{"formula": "Y2Au4Zn5", "sg": "Fmmm", "xc": "DFT (r2SCAN)", "CIELAB lightness L*": 82, "CIELAB a*": 0.00, "CIE 1976 b* coordinate": 9, "chroma C*": 9}